Simulation summary

Formula, Space group, System, Functional, Remark, Hole effective mass (harmonic mean over directions) [m0]
Sn5O6, "P2_1/c, monoclinic", "+3.6% uniaxial strain along [001], other dimensions held", rev-vdW-DF2, doubtful, 0.848